At the r²SCAN level, NaGeH3 (Pnma) shows a bulk modulus of 15 GPa.
According to r²SCAN, UCo3B2 (P6/mmm) has a bulk modulus of 241 GPa.
At the r²SCAN+rVV10 level, CsBiTe2 (P63/mmc) shows a bulk modulus of 29 GPa.
According to r²SCAN, MnSrGe (#129) has a bulk modulus of 47 GPa.
According to r²SCAN, MgPd (P4/mmm) (no spin) has a bulk modulus of 105 GPa.
At the GGA-PBE level, CoAl(BO3)2 (R-3) shows a bulk modulus of 205 GPa.
According to r²SCAN, Eu2HgO4 (C2/m) has a bulk modulus of 46 GPa.
According to r²SCAN, SrPt2Cu3 (P6/mmm) has a bulk modulus of 123 GPa.
At the r²SCAN level, SnTh₃N (#221) shows a bulk modulus of 103 GPa.
At the GGA-PBE level, PtLi (#187) shows a bulk modulus of 115 GPa.
At the r²SCAN level, HgPtY (#62) shows a bulk modulus of 106 GPa.
According to GGA-PBE, Ti3Al2B4N3 (P-3m1) has a bulk modulus of 252 GPa.
At the r²SCAN level, Hf3Pd2CuAl3 (P-62m) shows a bulk modulus of 148 GPa.
According to r²SCAN, InNi₂Y₂ (#71) has a bulk modulus of 91 GPa.
According to r²SCAN, Hf3Re3B2As (P-6) has a bulk modulus of 243 GPa.
At the r²SCAN level, LaEuIn4 (P63/mmc) shows a bulk modulus of 43 GPa.